DFT results

crystal	symmetry	system	theory	remark	ΔEf [eV]
Ru7CoAl8	Cmmm	neutral Co-on-Ru antisite (site 1 of 4), 32-atom cell, from the pure elements	SevenNet-0 (machine-learned potential)	-	0.23
Pb₃SnSe₃Te	Amm2	neutral tellurium-on-selenium antisite defect (TeSe) (next to 5 Pb and 1 Sn), 32-atom supercell, referenced to the pure elements	PBEsol	-	0.33
CoPt4Ni3Si8	Pm	neutral Co-on-Pt antisite (site 4 of 4), 32-atom cell, from the pure elements	HSE06	doubtful: it includes the strain energy of another functional's geometry	1.00
Ca3Au4Ge2	C2/m	neutral Au vacancy (9-fold site), 36-atom cell, from the pure elements	PET-OMat-S (machine-learned potential)	-	1.30